DFT results

compound  space group  case  theory  remark  result
plutonium(III) oxysulfide (Pu2O2S)  P-3m1, #164  -  optB88-vdW+U  -  magnetization M 2.00 Bohr magnetons per atom
Y3ScO6  R-3, #148  +2.25% (10-10) biaxial strain  HSE06+BSE  -  RI at 589 nm (incl. excitons) 2.059
MnFe5Co6  Cmmm, #65  -  DFT-PBEsol  doubtful; without LO-TO splitting  highest optical phonon frequency at Γ 297 cm^-1
C6H6IP  P2_1/m, #11  P = 1 GPa  PET-OMat-S+D3(BJ) (machine-learned potential)  -  V/N 11.7 Å^3/atom